Computed values

According to G0W0@r2SCAN, with spin-orbit coupling where it matters, at 300 K, beta-silver gallate (start: r²SCAN, carriers: electrons) has an electron DOS effective mass (G0W0) of 0.25 m0. According to G0W0@r2SCAN, with spin-orbit coupling where it matters, at 300 K, TbGa3(BO3)4 (terbium gallium borate) in R32 (start: r²SCAN, carriers: electrons) (remark: without spin-orbit coupling) has an electron DOS effective mass (G0W0) of 0.37 m0. At the G0W0@r2SCAN, with spin-orbit coupling where it matters, at 300 K level, Zn5In2Te8 in I-4m2 (start: r²SCAN, carriers: electrons) shows an electron DOS effective mass (G0W0) of 0.21 m0. At the G0W0@r2SCAN, with spin-orbit coupling where it matters, at 300 K level, CsZn4P3 in P4/mmm (start: r²SCAN, carriers: electrons) shows an electron DOS effective mass (G0W0) of 0.63 m0.